Simulation summary

## C17H15NO4S [P-1]
r²SCAN+rVV10 results
electron density of states mass: 6.7 m_e
effective density of conduction states at 300 K: 4.3e+20 per cm³
distance to the next conduction band: 0.02 eV
hole mass: 17 m_e
hole density of states mass: 11 m_e
effective density of valence states at 300 K: 9.3e+20 per cm³

## K2LaReO6 [Fm-3m]
DFT-r2SCAN results
electron density of states mass: 2.4 m_e
effective density of conduction states at 300 K: 9.1e+19 per cm³
distance to the next conduction band: 0.58 eV
hole mass: 2.8 m_e
hole density of states mass: 11 m_e
effective density of valence states at 300 K: 8.9e+20 per cm³

## C11H17NO5 [No. 4]
r²SCAN+rVV10 results
electron density of states mass: 15 m_e
effective density of conduction states at 300 K: 1.5e+21 per cm³
distance to the next conduction band: 0.00 eV
hole mass: 17 m_e
hole density of states mass: 9.3 m_e
effective density of valence states at 300 K: 7.2e+20 per cm³

## BBiPbS4 [No. 4]
r²SCAN+rVV10 results
electron density of states mass: 0.86 m_e
effective density of conduction states at 300 K: 2e+19 per cm³
distance to the next conduction band: 0.29 eV
hole mass: 1.7 m_e
hole density of states mass: 2.2 m_e
effective density of valence states at 300 K: 8.4e+19 per cm³